the gas-phase dissociative ionization e⁻ + TaO(OMe)3 → TaO(OMe)2⁺ + OCH3 + 2 e⁻ was studied in ωB97M-V//ωB97X-D3(BJ) (remark: not checked against measurements), where its thermodynamic threshold energy at 0 K equals 12.21 eV.
Within DFT-PBEsol, the Σ39 (752)[-111] symmetric tilt grain boundary in fcc Al (remark: the same calculation in r2SCAN missed its lab check) is found to have a specific grain boundary energy of 0.552 J/m2.
Within transition-state theory on rev-vdW-DF2//r2SCAN+rVV10, HfCl4 adsorbed on a full inhibitor layer of 3-hexyne (bound by hexyne → C6H9* + ½ H2; 3.0 per nm²), less one molecule per cell, on bare platinum(111) (10 Pa gas pressure, 1.67 nm² cell) (remark: not checked against measurements; with estimated vibrations) is found to have a log10 θ_eq of the intact molecule at 250 °C, neglecting reactions of -3.2.
Within r2SCAN + transition-state theory with a kT/h prefactor, a near-interface Ge dangling bond with three Ge back-bonds at GeO₂/Ge(001) (0.9 Å into the Ge from interface 1, total charge 0, reaction: Ge-H + H2O → Ge-OH + H2) (remark: one path at one site in one model; the products have a lower arrangement; not checked against measurements) is found to have a log10 of the ZPE-corrected reverse rate constant in s⁻¹ at 125 °C of 4.1 and a log10 of the ZPE-corrected reverse rate constant in s⁻¹ at 400 °C of 8.0.
Sn on Al's site in rhombohedral LaAlO3 (R-3c) was studied in DFT-HSE06, where its d_min(Sn–O), q = +1 equals 1.99 angstrom and its tin displacement from the lattice site in the +1 charge state equals 0.00 angstrom.
Within DFT (LDA), monoclinic P21/c Hf₀.₅Zr₀.₅O₂ co-doped with Ca (6.25%) and Nb (12.5%) on the cation sublattice (σ = 0, single SQS configuration, Hf₁₃Zr₁₃Nb₄Ca₂O₆₄) is found to have a ⟨ε^S⟩, static relative permittivity of 19.6, an ε_min^S (static, smallest principal value) of 15.8, an intermediate principal value of the clamped static dielectric tensor of 20.5 and a largest eigenvalue of the static dielectric tensor at fixed strain of 22.5.
Ti at the Cu(111)/α-quartz SiO₂(0001) coincidence interface with O-terminated SiO₂ (areal solute density 1/0.66 nm⁻², commensurate 4:1 surface cells, θ = 0°, ε(SiO₂) = 2.8%, 2.8%) was studied in DFT-PBEsol (remark: the same calculation in r2SCAN missed its lab check; an idealized interface, with no sites tried inside the SiO2; the conductor would break within itself first; the bare oxygen-rich face may have a lower form), where its Rice-Wang ΔW_sep per solute, solute retained on the cleaved Cu surface (< 0 embrittling) equals 2.66 eV.
Within DFT-HSE06, an O vacancy in amorphous In-Ga-Zn oxide (In:Ga:Zn = 1:3:6) (mean over 3 sites with 2 Ga + 1 Zn around the O site) (remark: a learned potential made the glass; not checked against measurements) is found to have a lowest single-hop barrier, charge +2, vacancy moving of 0.75 eV.
the Ga(CH₃)₃···OH pre-reaction complex for gas-phase abstraction leading to Ga(CH₂)(CH₃)₂ + H₂O (2S+1 = 2) was studied in r2SCAN-D4//ωB97X-D3(BJ) (remark: not checked against measurements), where its H(298 K) − ΣH(free reactants, 298 K) equals -175.2 kJ/mol.
Within LAK ΔSCF on r2SCAN geometries, a Zn atom (neighbours O at 1.99, 2.00 and 2.03 Å; H at 1.73 Å; nearest metal Zn at 2.73 Å; 1.73 Å from the defect) at an O vacancy holding one H (charge +1; as H on metal; the missing O was bonded to 1 In, 1 Ga and 1 Zn; nearest metals In at 2.1 Å, Zn at 2.4 Å, Ga at 3.3 Å, In at 3.5 Å and Zn at 3.7 Å) in low-density amorphous InGaZnO₄ (5.24 g/cm³) (remark: not checked against measurements; a learned potential made the glass; includes a lasting rearrangement of the glass; without the cell's charged background, about 0.2 eV higher per unit of positive charge) is found to have a Zn 2p core-level shift (CLS) from the mean Zn binding energy in the pristine film of 0.31 eV.
Copper at an interstitial site in monoclinic hafnium dioxide (q = +1) was studied in DFT-r2SCAN (remark: such values missed their lab check), where its O 1s initial-state CLS (binding-energy scale, perfect-crystal reference) of one atom at a distance of 3.1 Å from the defect centre equals 0.29 eV and its O 1s initial-state CLS (binding-energy scale, perfect-crystal reference) of one atom at a distance of 3.3 Å from the defect centre equals 0.20 eV.
Within DFT-r2SCAN, a free-standing [100] nanowire (d = 1.26 nm) of tetragonal tungsten silicide (I4/mmm) (30 atoms per unit cell, composition W₁₀Si₂₀, competing magnetic state with local moments up to 0.14 μ_B summing to 0.19 μ_B) is found to have a total energy relative to the non-spin-polarised solution (per cell of 30 atoms) of 0.00 eV.
Within LAK ΔSCF on r2SCAN geometries, a Zn atom (neighbours O at 1.97, 1.97 and 1.99 Å; H at 1.65 Å; nearest metal Zn at 2.78 Å; 1.65 Å from the defect) at an O vacancy holding one H (charge -1; as H on metal; the missing O was bonded to 1 In, 1 Ga and 2 Zn; nearest metals Zn at 1.9 Å, Zn at 1.9 Å, In at 2.5 Å, Ga at 2.9 Å and In at 3.4 Å) in amorphous phase of In-Ga-Zn-O with 1:1:2 cation stoichiometry (remark: not checked against measurements; a learned potential made the glass; it may ionize in a larger cell; metals trap two of the electrons, and in HSE06 such forms are almost never as stable as charge +1; includes a lasting rearrangement of the glass; without the cell's charged background, about 0.2 eV higher per unit of positive charge) is found to have a Zn 2p core-level shift (CLS) from the mean Zn binding energy in the pristine film of 0.47 eV.
Within transition-state theory on HSE06-D3(BJ)//r2SCAN+rVV10, the reaction O-[C3H9Si]* + MoOF4 → O-MoOF3* + [C3H9Si]F at a full inhibitor layer of (dimethylamino)trimethylsilane (bound by SiMe3(NMe2) + H* → SiC3H9* + C2H7N; 2.8 per nm²), less one molecule per cell, on amorphous SiO₂ with 4.1 OH/nm² (10 Pa gas pressure, 1.45 nm² cell) (remark: not checked against measurements; one patch of a glass that a learned potential made; the slab has a lower form; with estimated vibrations) is found to have a log10[k(400 °C)/s⁻¹] for the adsorbed precursor state reacting of -0.8.
the gas-phase dissociation MgCl(NEt2) → MgCl + NEt2 was studied in r2SCAN-D4//ωB97X-D3(BJ) (remark: not checked against measurements), where its energy required to break the bond at T = 0 K equals 2.75 eV.
the loss of one Cl ligand from Al(N(CH₃)₂)Cl₂* to form Al(N(CH₃)₂)Cl* and Cl* on RuAl(100) with Al termination was studied in rev-vdW-DF2, where its d(Al–Cl) at the transition state for the bond being cleaved equals 3.96 angstrom, its abs(ν_imag) at the TS, rigid slab equals 15 1/cm, its net Bader charge of the adsorbate at the transition state equals -0.60 e and its ZPE difference between transition state and initial state equals -0.03 eV.
the gas-phase dissociative electron attachment e⁻ + GaBr2 → GaBr + Br⁻ was studied in r2SCAN-D4//ωB97X-D3(BJ) (remark: not checked against measurements), where its thermodynamic threshold energy at 0 K equals -1.53 eV.
a near-interface N vacancy in SiO₂/Si₃N₄ (z = 4.6 Å into a-Si₃N₄ (z = 0 at interface 1), bonding neighbors: 3 Si) was studied in DFT-HSE06 (remark: one site in one model), where its total spin magnetic moment (q = -1) equals 0.00 μ_B and its nearest Si–Si spacing across the vacancy for q = -1 equals 2.38 angstrom.
the Sn–Lu pair (neutral atoms, isolated) (pair energy minus the sum of the isolated-atom energies, lowest state found) was studied in scalar-relativistic LDA (remark: not checked against measurements), where its interaction potential at an internuclear distance of 2.6 Å equals -2.684 eV.
Within r2SCAN ΔSCF on r2SCAN+rVV10 geometries, a surface W atom (bonded to 10 W, and to 2 C of the adsorbate; level with the adsorbate-free surface's top heavy atom; one of 2 alike) beside intact adsorbed pyrrole on bare W(110) (coverage 0.88 per nm²) (remark: its lab check passed, but had no case like this) is found to have a BE(W 4f7/2) relative to the Fermi edge with single-line experimental calibration of 30.98 eV, a ΔBE(W 4f7/2) vs. the substrate peak of -0.41 eV, a W 4f7/2 CLS in the initial-state approximation, relative to the substrate peak of -0.31 eV and a core-hole screening contribution to the W 4f7/2 BE shift relative to the substrate signal of -0.10 eV.
the gas-phase addition WOCl4 + NH3 → W(NH2)(OH)Cl4 was studied in ωB97M-V//ωB97X-D3(BJ), where its transmission coefficient κ (Eckart tunneling, highest TS, 100 °C) equals 1.4, its transmission coefficient κ (Eckart tunneling, highest TS, 200 °C) equals 1.2, its transmission coefficient κ (Eckart tunneling, highest TS, 300 °C) equals 1.2 and its transmission coefficient κ (Eckart tunneling, highest TS, 400 °C) equals 1.1.
Within rev-vdW-DF2, W in place of one Al atom 1.1 Å below the Al-terminated Al3Ta(110) surface (remark: this method missed its lab check on pure metals) is found to have an E_sub (W replacing Al, solid W and Al as references) of 1.37 eV and an E_segr from a like site at 4.0 Å depth to this site (negative if exothermic) of -0.23 eV.
Within transition-state theory with Eckart tunneling on PBE0-D3(BJ)//ωB97X-D3(BJ), the gas-phase protolysis RuOF4 + N2H4 → RuO(NH2NH)F3 + HF (remark: the same calculation in ωB97M-V missed its lab check on rates; in ωB97M-V at 300 °C it's limited by collisions, so only an upper bound; overstated, as the saddle lies below the reactants) is found to have a log10(k_∞/cm³ molecule⁻¹ s⁻¹) at 100 °C of -9.4, a log10(k_∞/cm³ molecule⁻¹ s⁻¹) at 200 °C of -9.3, a log10(k_∞/cm³ molecule⁻¹ s⁻¹) at 300 °C of -9.3 and a log10(k_∞/cm³ molecule⁻¹ s⁻¹) at 400 °C of -9.3.
The reaction BH3(g) + H* → BH2* + H2(g) (exchange with a surface group; the two bonds swap partners) at a surface Si atom on H-terminated Si₀.₅Ge₀.₅(001)-(2×1), pseudomorphically strained to Si (−2.0%) (surface cell area 2.36 nm²) was studied in HSE06-D3(BJ)//r2SCAN+rVV10 (remark: not checked against measurements; one random arrangement of the alloy; other bonds change too), where its energy of the separated products relative to the separated reactants equals -0.11 eV, its reaction energy from separated reactants to adsorbed products, before desorption equals -0.20 eV and its energy required to desorb the gaseous product equals 0.08 eV.